{"compound": "Ca4PtO6", "space_group": "R-3c", "method": "DFT (r2SCAN)", "net magnetization [μB per atom]": 0.00}
{"compound": "PbSc2O2", "space_group": "I4/mmm", "method": "DFT (r2SCAN)", "net magnetization [μB per atom]": 0.00}
{"compound": "BiPd₄Li₃", "space_group": "I4/mmm", "method": "DFT (r2SCAN)", "net magnetization [μB per atom]": 0.00}
{"compound": "AlRh₂Ti₃", "space_group": "Fd3̄m", "method": "DFT (r2SCAN)", "net magnetization [μB per atom]": 0.00}
{"compound": "V2GaN", "space_group": "P63/mmc", "method": "DFT (r2SCAN)", "net magnetization [μB per atom]": 0.00}
{"compound": "Fe₆Ge₂Si", "space_group": "P6̄2m", "method": "DFT (r2SCAN)", "net magnetization [μB per atom]": 1.46}
{"compound": "Al2BiAs", "space_group": "I-42d", "method": "r2SCAN+rVV10", "net magnetization [μB per atom]": 0.00}
{"compound": "Tl2HgSnS4", "space_group": "I-42m", "method": "DFT (r2SCAN)", "net magnetization [μB per atom]": 0.00}
{"compound": "cubic zirconium oxide", "space_group": "Fm3̄m", "method": "DFT (r2SCAN)", "net magnetization [μB per atom]": 0.00}
{"compound": "ordered Ge₀.₂₅Si₀.₇₅", "space_group": "P4̄m2", "method": "hybrid DFT (HSE06)", "net magnetization [μB per atom]": 0.00}
{"compound": "Zr₄BN₃", "space_group": "P6₃/mmc", "method": "DFT (r2SCAN)", "net magnetization [μB per atom]": 0.00}
{"compound": "emplectite CuBiS₂", "method": "r2SCAN+rVV10", "net magnetization [μB per atom]": 0.00}
{"compound": "Na₂Cs₂B₁₀O₁₇", "space_group": "C2/c", "method": "r2SCAN+rVV10", "net magnetization [μB per atom]": 0.00}
{"compound": "S₂₄AsI₃", "space_group": "R3m", "method": "r2SCAN+rVV10", "net magnetization [μB per atom]": 0.00}
{"compound": "AuAgO₂", "space_group": "P2₁/c", "method": "DFT (r2SCAN)", "net magnetization [μB per atom]": 0.00}
{"compound": "Al₅NiY", "space_group": "P4/mmm", "method": "DFT (r2SCAN)", "net magnetization [μB per atom]": 0.00}
{"compound": "Sr3Pd4As4", "space_group": "Immm", "method": "r2SCAN+rVV10", "net magnetization [μB per atom]": 0.00}
{"compound": "CuAu-type HgTi", "method": "DFT (LDA)", "net magnetization [μB per atom]": 0.00}
{"compound": "AlNi₃LiO₅", "space_group": "Cm", "method": "r2SCAN+U", "net magnetization [μB per atom]": 0.00}
{"compound": "CaZnSiO₄·H₂O", "space_group": "Cc", "method": "r2SCAN+rVV10", "net magnetization [μB per atom]": 0.00}
{"compound": "A15 GaNb₃", "space_group": "Pm3̄n", "method": "DFT (PBEsol)", "net magnetization [μB per atom]": 0.00}
{"compound": "ZrHfC", "space_group": "Imma", "method": "DFT (r2SCAN)", "net magnetization [μB per atom]": 0.00}
{"compound": "Cu₁₃Li₃", "space_group": "Im3̄m", "method": "DFT (r2SCAN)", "net magnetization [μB per atom]": 0.00}
{"compound": "CuYBaS₃", "space_group": "Cmcm", "method": "DFT (r2SCAN)", "net magnetization [μB per atom]": 0.00}